First-principles data

According to B3LYP-D4/C-PCM with no outer waters, aqueous-phase [Zn(H$_{3}$SiO$_{4}$)$_{2}$(H$_{2}$O)$_{3}$] (trigonal bipyramidal, singlet, ligand bound by 2 O, protonated at O ×6; ligand, in any protonation state: silicate) has a bond distance d(O–H) for the H with the most positive atomic charge of 0.971 Å, an E$_{ZPE}$ of 446.1 kJ/mol and a coordination number of Zn of 5.
According to B3LYP-D4/C-PCM with no outer waters, [Ir(NH$_{3}$)(OH)(H$_{2}$O)$_{4}$]²⁺(aq) (octahedral, singlet) has a bond distance d(O–H) for the H with the most positive atomic charge of 0.974 Å, an E$_{ZPE}$ of 410.2 kJ/mol and a coordination number of Ir of 6.